{"formula": "Br₆In₂Pa", "sg": "P2₁/c, No. 14", "xc": "r²SCAN+rVV10", "mh* (14° from a*) [m0]": 50}
{"formula": "CoCs₃O₃", "sg": "Cmcm, No. 63", "xc": "r²SCAN+U+rVV10", "hole effective mass along the b axis [m0]": 20, "effective hole mass parallel to a [m0]": 44}
{"formula": "C₁₂H₁₂BIN₈Pb", "sg": "P1̄, No. 2", "xc": "r²SCAN+rVV10", "[101] hole mass [m0]": 1.6, "hole effective mass at 10° from the normal to the ac plane [m0]": 32, "hole mass along an axis tilted 17° from [101̄] [m0]": 39}
{"formula": "Cd₂MgTe₄Zn", "sg": "I4̄, No. 82", "xc": "r²SCAN+rVV10", "hole effective mass in the ab plane [m0]": 0.66, "hole effective mass along c [m0]": 0.66}
{"formula": "C12H11NO3S2", "sg": "P-1", "xc": "r²SCAN+rVV10", "mh* (5° from a*) [m0]": 2.5, "m* of holes at 3° from the c-axis [m0]": 5.4, "hole effective mass at 20° from the normal to the ac plane [m0]": 9.0}
{"formula": "N₂SnSr", "sg": "I4̄2d, No. 122", "xc": "r²SCAN", "hole effective mass in the ab plane [m0]": 2.6, "hole effective mass along c [m0]": 0.45}
{"formula": "CuO₁₀P₂Ti₂", "sg": "P2₁/c, No. 14", "xc": "r²SCAN", "hole effective mass along c [m0]": 6.3, "hole effective mass along the b axis [m0]": 9.1}
{"formula": "CsLa2CuTeS3", "sg": "Cmcm", "xc": "r²SCAN+rVV10", "effective hole mass parallel to a [m0]": 2.0, "hole effective mass along c [m0]": 3.1, "hole effective mass along the b axis [m0]": 17}
{"formula": "C₆H₈AgBrN₂", "sg": "P2₁/c, No. 14", "xc": "r²SCAN+rVV10", "hole effective mass along the b axis [m0]": 4.0, "mh* (13° from c*) [m0]": 11, "hole mass 13° off the a-axis [m0]": 19}
{"formula": "CdF₈Li₂Pb", "sg": "Cmmm, No. 65", "xc": "r²SCAN", "hole effective mass along the b axis [m0]": 0.82, "hole effective mass along c [m0]": 40}
{"formula": "Ag₄HfSe₄", "sg": "I4̄2m, No. 121", "xc": "r²SCAN+rVV10", "hole effective mass in the ab plane [m0]": 1.1, "hole effective mass along c [m0]": 14}
{"formula": "Cl₂O₂VZr", "sg": "Pmm2, No. 25", "xc": "r²SCAN+U+rVV10", "hole effective mass along the b axis [m0]": 9.3}
{"formula": "AgLaTe₂", "sg": "P2/m, No. 10", "xc": "r²SCAN+rVV10", "mh* (12° from a*) [m0]": 0.55, "mh* perpendicular to that direction [m0]": 1.2}
{"formula": "Ca₄I₅Sb", "sg": "C2/m, No. 12", "xc": "r²SCAN+rVV10", "hole effective mass along the b axis [m0]": 0.28, "m* of holes at 9° from the c-axis [m0]": 5.4, "mh* (9° from a*) [m0]": 11}
{"formula": "AtCl₂Li₃", "sg": "Imm2, No. 44", "xc": "r²SCAN", "effective hole mass parallel to a [m0]": 0.31, "hole effective mass along the b axis [m0]": 25, "hole effective mass along c [m0]": 30}
{"formula": "HgGa4As4S", "sg": "R3m", "xc": "r²SCAN", "hole effective mass in the ab plane [m0]": 0.27, "hole effective mass along c [m0]": 1.2}
{"formula": "AcB₄Cr₃O₁₂", "sg": "R32, No. 155", "xc": "r²SCAN+U", "hole effective mass in the ab plane [m0]": 7.4, "hole effective mass along c [m0]": 6.9}
{"formula": "GaNaS₄Zn₂", "sg": "I4̄2m, No. 121", "xc": "r²SCAN", "hole effective mass in the ab plane [m0]": 1.2, "hole effective mass along c [m0]": 0.92}
{"formula": "NaTlAgCl3", "sg": "P21/m", "xc": "r²SCAN+rVV10", "hole effective mass along c [m0]": 1.1, "hole effective mass along the b axis [m0]": 1.8, "effective mass of holes normal to the (100) plane [m0]": 49}
{"formula": "IrNd₃O₇", "sg": "P2₁/c, No. 14", "xc": "r²SCAN", "hole effective mass along the b axis [m0]": 3.5, "m* of holes at 6° from the c-axis [m0]": 4.8, "mh* (6° from a*) [m0]": 14}
{"formula": "BaZnCl4", "sg": "Pbcn", "xc": "r²SCAN+rVV10", "effective hole mass parallel to a [m0]": 1.4, "hole effective mass along c [m0]": 3.9, "hole effective mass along the b axis [m0]": 8.9}
{"formula": "DyHoK₂Se₄", "sg": "P2/m, No. 10", "xc": "r²SCAN+rVV10", "hole effective mass along the b axis [m0]": 0.50, "effective hole mass parallel to a [m0]": 0.50, "mh* (⊥ ab plane) [m0]": 3.0}
{"formula": "B₂Cl₈NaTl", "sg": "R3̄, No. 148", "xc": "r²SCAN+rVV10", "hole effective mass in the ab plane [m0]": 6.5, "hole effective mass along c [m0]": 5.4}
{"formula": "AgBr₆SrY", "sg": "P3̄1c, No. 163", "xc": "r²SCAN+rVV10", "hole effective mass in the ab plane [m0]": 7.2, "hole effective mass along c [m0]": 10}